{"formula": "rhombohedral Ge3Si3N8", "sg": "R3", "case": "Va_{Ge}^× center, 28-atom cell", "xc": "PBEsol", "calculated widest gap near the Fermi level [eV]": 2.332, "calculated gap between filled and empty levels [eV]": 0.000}
{"formula": "hexagonal HfZrN2", "sg": "P-6m2", "case": "(11-20) facet, 7.9 Å film", "xc": "PBEsol", "surface energy [J/m²]": 2.82}